First-principles data

Dy2 O3 (space group Ia-3, #206), Pd(i) center by HSE06 (remark: a lower state may be missing; this method missed its lab check on levels) -> zero phonon line (hole capture at charge 0) 2.95 eV, relaxation energy (hole capture at charge 0) 1.90 eV, emission peak if radiative (hole capture at charge 0) 1.05 eV, emission width at 300 K (hole capture at charge 0) 0.78 eV
a 6-atom Zn cluster on Co(0001), lowest form found, unreacted with the surface by r2SCAN+rVV10 (remark: this method missed its lab check; a larger cell may hold a lower, longer shape; the program warned about an electronic state) -> energy to detach one atom as an isolated adatom 0.30 eV
Ga-Zn-O in the amorphous phase (Ga:Zn at. ratio 1:1), O atom (bonded to 3 Ga; 2.63 Å from the defect) at interstitial H (charge -1; as H on metal; nearest metals Ga at 1.5 Å, Zn at 2.1 Å, Ga at 2.7 Å, Zn at 2.9 Å and Ga at 3.1 Å) by HSE06 on r2SCAN geometries (remark: such values missed their lab check; a learned potential made the glass; usually not the lowest form at this charge) -> quadrupole coupling C_Q of ¹⁷O 5.24 MHz
As1 B1 (space group F-43m, #216), under uniaxial strain perpendicular to (110), in-plane lattice parameters fixed by r²SCAN -> in-plane normal stress (along [001], at the highest stress, positive in tension) 7.83 GPa, in-plane normal stress (perpendicular to [001] in the plane, at the highest stress, positive in tension) 2.19 GPa, shortest B-As distance (among the unstrained crystal's neighbours, at the highest stress) 2.08 Å, longest B-As distance (among the unstrained crystal's neighbours, at the highest stress) 2.41 Å
β-Si3N4(0001) surface terminated with 6.0 NH2 and 6.0 NH per nm², band of the symmetric Si-O stretch of O bonded to C and Si (mixed with the motion of the slab's own bonds; the lower in wavenumber of 2 such; one mode per cell) at the reacting site after the step N-H* + Si(nPr)(OMe)3 → N-Si(nPr)(OMe)2* + MeOH, lateral cell size 1.5 nm² by rev-vdW-DF2 (remark: such values missed their lab check in r2SCAN+rVV10; the product may have lower forms; less sure, as it couples to atoms that were held) -> harmonic wavenumber 642 cm-1
bare Rh(111), ordered monolayer of the alkyne C10H18 (R-C≡CH → RCC* + ½ H2, R = octyl), 4.02 molecules per nm², 1 per cell by rev-vdW-DF2 -> number of gauche bonds in the tails 0 per cell, mean number of bonds to the surface 5 per molecule, mean bond length from the molecule's C to the surface's Rh 2.10 Å
the reaction AlH3(N(CH3)3)* → AlH3* + N(CH3)3* on Al/Rh-terminated RhAl(110) precovered with 5.9 Cl per nm², 1.01 nm² cell by harmonic transition-state theory on RPBE//rev-vdW-DF2 (remark: the layer rearranges into a higher form than its reference, and a lower one may exist; the barrier may be too high, as the path starts above the reactants' lowest state; only an estimate, as no saddle converged; may be too fast, as any rise to the separated fragments isn't counted) -> log10 of the forward rate constant in s⁻¹ (200 °C) 2.5, log10 of the forward rate constant in s⁻¹ (300 °C) 4.5, log10 of the forward rate constant in s⁻¹ (400 °C) 5.9
adsorbate-free Ru (0001) facet, Ru atom (in C7H9Ru; bonded to 5 C, and to 3 Ru of the surface) of the adsorbed product of the step Ru(EtCp)2 → Ru(EtCp)* + EtCp*, 0.99 nm⁻² coverage by r2SCAN ΔSCF on r2SCAN+rVV10 geometries (remark: its lab check passed, but had no case like this; the product may have lower forms; less sure for a transition metal in a compound) -> core-level Ru 3d5/2 binding energy (from the Fermi level, calibrated to one measured line) 279.77 eV, core-level Ru 3d5/2 binding-energy shift (relative to the substrate's own line) -0.22 eV, initial-state part of the Ru 3d5/2 shift (relative to the substrate's own line) -0.23 eV, final-state (screening) part of the Ru 3d5/2 shift (relative to the substrate's own line) 0.01 eV
gas-phase reaction WF6 + PH3 → W(PH2)F5 + HF by CCSD(T)//ωB97X-D3(BJ) (remark: the same calculation in ωB97M-V missed its lab check on transition metals' reaction enthalpies) -> reaction enthalpy at 298 K 132.6 kJ/mol
monoclinic HfO2 (space group P21/c), Ba on Hf's site next to Ti on Hf's site, charge -1, spin 1/2, about C1 symmetry, nucleus: Ba with 8 O at 2.37 to 3.14 Å, part of the defect, 4.39 Å from the atom with the most spin by r2SCAN on HSE06 geometries (remark: this charge is never the stable one) -> quadrupole coupling eQVzz/h of ¹³⁷Ba -118 MHz, net spin on the atom (in its Voronoi cell) 0.013 electrons
θ-Al2O3 (space group C2/m, #12), H(i)–Va(Al) complex, charge 0, spin 1, on the Al site with 4 O at a mean 1.77 Å, about C1 symmetry, nucleus: Al with 6 O at 1.81 to 1.97 Å, part of the defect, 3.53 Å from the atom with the most spin by HSE06 (remark: the isotropic part lacks core polarization) -> isotropic ²⁷Al hyperfine coupling a -12.6 MHz, axial ²⁷Al hyperfine coupling b (A∥ = a + 2b) 0.39 MHz
ZrO2 (polar orthorhombic, No. 29) doped with Y and Nb on 6.25% and 6.25% of the cation sites respectively, in-plane lattice fixed to the polar phase's (001) plane at +2% biaxial strain, most stable orientation of this phase, one Zr28Y2Nb2O64 special quasirandom structure by HSE06 on r2SCAN+rVV10 geometries (remark: not checked against measurements) -> calculated band gap (counting any defect levels) 4.72 eV
polar orthorhombic (Pca21) HfO2 with Si on 3.12% of the cation sites and Sn on 3.12% of the cation sites, stress-free, one quasi-random Hf30SiSnO64 cell, lowest unconstrained path found for polarization reversal in 32 formula units by r2SCAN+rVV10 -> volume per cation site (at the transition state) 33.19 Å³, calculated band gap (at the transition state) 4.55 eV
OH-terminated α-cristobalite SiO2(101) with 4.9 single Si-OH groups per nm², band of the bend of OH bonded to Si (mixed with the Si-O stretch of OH bonded to Si; motion of the slab's own bonds; the lower in wavenumber of 2 such; one mode per cell) at the reacting site after the step O-SiMe3* + [AlMe2(OiPr)]2 → O-Al2Me3(OiPr)2* + SiMe4 (earlier: SiMe3(NMe2) binds at O-H and loses NMe2 as HNMe2), lateral cell size 1.6 nm² by r2SCAN+rVV10 (remark: such values missed their lab check in r2SCAN+rVV10; the product may have lower forms) -> harmonic wavenumber 887 cm-1
initially bare MgO(100), then modified (O replaced by 2 F: 0.7 per nm²), recoil ejection of F from the surface, kick along the outward normal to the F atom, which has 5 F-Mg bonds to the surface and lies 1.86 Å below the highest atom, 1.41 nm² cell at 0 K by RPBE on r2SCAN geometries (remark: not checked against measurements) -> frozen-atom removal energy (to take neutral F far away with every atom frozen) 6.74 eV
In-P bond oxidation by H2O2 + H3O⁺ (aqueous, In(OH)2(H2O)-PH2 cluster as a model for InP), extra explicit H2O: 3, etchant: 1 M and preassociated, oxidation: multistep by ωB97M-V/C-PCM//B3LYP-D4 (remark: this method missed its lab check; probably too high, as this functional overestimates saddles with a long O-O bond; includes the metal's uptake of water; the metal may hold too few waters) -> Gibbs energy of the first transition state relative to the separated reactants (P-O forms, O-O breaks and 2 H transfers, 25 °C) 21.7 kJ/mol